First-principles data

tin(II) oxide (#64), input geometry: Cmc2_1, No. 36 by MACE-MPA-0 (machine-learned potential) (remark: doubtful: it includes the strain energy of another functional's geometry) -> energy relative to the Cmce (form 1) structure -0.050 meV/atom